Simulation summary

[r2SCAN + spin-orbit coupling] rhombohedral lithium niobite in #160: spin-orbit-induced spin splitting in the valence band = 0.00 meV, conduction-band spin splitting = 0.00 meV
[r2SCAN + spin-orbit coupling] KBeAs in Pnma: spin-orbit-induced spin splitting in the valence band = 0.00 meV, spin-splitting parameter α of the valence band = 0.00 eV Å, conduction-band spin splitting = 0.00 meV, CB spin-splitting coefficient α = 0.00 eV Å
[r2SCAN + spin-orbit coupling] monoclinic cadmium metasilicate in #15: spin-orbit-induced spin splitting in the valence band = 0.00 meV, spin-splitting parameter α of the valence band = 0.00 eV Å, conduction-band spin splitting = 0.00 meV, CB spin-splitting coefficient α = 0.00 eV Å
[r2SCAN + spin-orbit coupling] rhombohedral Pa2O4Se in #166: spin-orbit-induced spin splitting in the valence band = 0.00 meV, spin-splitting parameter α of the valence band = 0.00 eV Å, conduction-band spin splitting = 0.00 meV, CB spin-splitting coefficient α = 0.00 eV Å
[r2SCAN + spin-orbit coupling] Pb2YSbO6 in Fm-3m: spin-orbit-induced spin splitting in the valence band = 0.00 meV, spin-splitting parameter α of the valence band = 0.00 eV Å, conduction-band spin splitting = 0.00 meV, CB spin-splitting coefficient α = 0.00 eV Å
[r2SCAN + spin-orbit coupling] monoclinic AsTeSe in #12: spin-orbit-induced spin splitting in the valence band = 0.00 meV, spin-splitting parameter α of the valence band = 0.00 eV Å, conduction-band spin splitting = 0.00 meV, CB spin-splitting coefficient α = 0.00 eV Å
[r2SCAN + spin-orbit coupling] monoclinic KCO2N3 in #14: spin-orbit-induced spin splitting in the valence band = 0.00 meV, spin-splitting parameter α of the valence band = 0.00 eV Å, conduction-band spin splitting = 0.00 meV, CB spin-splitting coefficient α = 0.00 eV Å
[r2SCAN + spin-orbit coupling] triclinic C14H15N5O4 in #2: spin-orbit-induced spin splitting in the valence band = 0.00 meV, spin-splitting parameter α of the valence band = 0.00 eV Å, conduction-band spin splitting = 0.00 meV, CB spin-splitting coefficient α = 0.00 eV Å
[r2SCAN + spin-orbit coupling] NaNb6O15F in Amm2: spin-orbit-induced spin splitting in the valence band = 0.00 meV, conduction-band spin splitting = 0.00 meV
[r2SCAN + spin-orbit coupling] orthorhombic MgSr2SbAs in #36: spin-orbit-induced spin splitting in the valence band = 21 meV, spin-splitting parameter α of the valence band = 0.55 eV Å, conduction-band spin splitting = 0.00 meV, CB spin-splitting coefficient α = 0.09 eV Å
[r2SCAN + spin-orbit coupling] cubic CeSrF6 in #225: spin-orbit-induced spin splitting in the valence band = 0.00 meV, spin-splitting parameter α of the valence band = 0.00 eV Å, conduction-band spin splitting = 0.00 meV, CB spin-splitting coefficient α = 0.00 eV Å
[r2SCAN + spin-orbit coupling] monoclinic Sn2SiSe4 in #8: spin-orbit-induced spin splitting in the valence band = 0.00 meV, spin-splitting parameter α of the valence band = 0.20 eV Å, conduction-band spin splitting = 120 meV, CB spin-splitting coefficient α = 0.87 eV Å
[r2SCAN + spin-orbit coupling] monoclinic C7H13N3O3 in #4: spin-orbit-induced spin splitting in the valence band = 0.00 meV, conduction-band spin splitting = 0.00 meV
[r2SCAN + spin-orbit coupling] Ba3(SeO3)2Br2 in C2/c: spin-orbit-induced spin splitting in the valence band = 0.00 meV, spin-splitting parameter α of the valence band = 0.00 eV Å, conduction-band spin splitting = 0.00 meV, CB spin-splitting coefficient α = 0.00 eV Å
[r2SCAN + spin-orbit coupling] GeSeBr in C2/m: spin-orbit-induced spin splitting in the valence band = 0.00 meV, spin-splitting parameter α of the valence band = 0.00 eV Å, conduction-band spin splitting = 0.00 meV, CB spin-splitting coefficient α = 0.00 eV Å
[r2SCAN + spin-orbit coupling] Sr3CdTa2O9 in C2: spin-orbit-induced spin splitting in the valence band = 39 meV, conduction-band split-off energy = 0.34 eV, conduction-band spin splitting = 33 meV, CB spin-splitting coefficient α = 0.29 eV Å